Simulation summary

KRb5Ag2Br4 (space group C2/m) by HSE06 hybrid DFT → volume 44.2 Å³/atom